Calculated properties

HISS predicts that a tetragonal SrIr2Ge2(100) slab in I4/mmm, no. 139 (6.3 Å film) has a calculated energy band gap of 0.0 eV.
SG4 gives hexagonal CaMgIn in P-62m, no. 189 (remark: doubtful) a N(E) within ~0.2 eV of EF of 0.553 states/eV per atom.
r²SCAN gives Cd substituting for Hf in rock-salt HfC in Fm-3m (1 in 16) a N(E) within ~0.4 eV of EF of 0.203 states/eV per atom.
HSE06+SOC gives a N_O center in orthorhombic Cs2RbOCl in Cmcm, no. 63 (1 in 6) a calculated largest Eg near the Fermi energy of 1.353 eV, a calculated energy gap between occupied and unoccupied states of 1.353 eV, a total magnetization of the cell of 1 Bohr magnetons, a maximum local spin moment of 0.589 Bohr magnetons and a maximum absolute m_orb over all atomic sites of 0.030 Bohr magnetons.
HSE gives a Ti_Mo center in wolframite-type NiMoO4 in P2/c, no. 13 (1 in 8) (remark: not the ground state) a calculated energy gap between occupied and unoccupied states of 1.115 eV, a total magnetization of the cell of 14 Bohr magnetons and a maximum local spin moment of 1.715 Bohr magnetons.
MS-PBEl gives a neutral V_Al center (site 1 of 6) in monoclinic Al6P3As2Sb in Cm, no. 8 (36-atom cell) a total magnetization of the cell of 1 Bohr magnetons and a maximum local spin moment of 0.090 Bohr magnetons.
r²SCAN predicts that a tetragonal PaCl4(001) slab in I41/amd, no. 141 (13.1 Å film) has a maximum local spin moment of 1.071 Bohr magnetons.
GGA-PBEsol gives a monoclinic CoCr2Se4(001) slab in C2/m, no. 12 (5.4 Å film) (remark: doubtful: the cells may differ in a second way, such as a distortion that only some of them made, so their differences needn't come from the stated change) a spin polarization around the Fermi energy of 6.43 % and a maximum local spin moment of 1.092 Bohr magnetons.
r²SCAN gives a neutral Ga_Zn center in hexagonal TiZnGa in P-6m2, no. 187 (36-atom cell) a N(E) within ~0.4 eV of EF of 0.429 states/eV per atom.
AM05 predicts that cubic Ti6Ir7Al16 in Fm-3m, no. 225 (remark: doubtful) has a N(E) within ~0.4 eV of EF of 0.536 states/eV per atom.
DFT-LDA gives B2 TiRu a N(E) within ~0.4 eV of EF of 0.304 states/eV per atom.
r2SCAN+rVV10+SOC predicts that Pt substituting for Au (site 2 of 3) in YPd4Au3 in Pmma (1 in 12) has a N(E) within ~0.4 eV of EF of 0.364 states/eV per atom.
HSE predicts that an orthorhombic CaMgPd(001) slab in Pnma, no. 62 (12.6 Å film) (remark: doubtful: it includes the strain energy of another functional's geometry) has a specific surface energy of 0.9 J m-2.
r²SCAN predicts that Na substituting for La in La2BiO2 in I4/mmm (1 in 10) has a N(E) within ~0.4 eV of EF of 0.130 states/eV per atom.
HISS+SOC gives a rhombohedral HgAsP(11-20) slab in R3m, no. 160 (3.5 Å film) a N(E) within ~0.2 eV of EF of 0.373 states/eV per atom.
HSE predicts that an orthorhombic Pt6Cu5Sb(001) slab in Immm, no. 71 (5.9 Å film) has a N(E) within ~0.2 eV of EF of 0.331 states/eV per atom.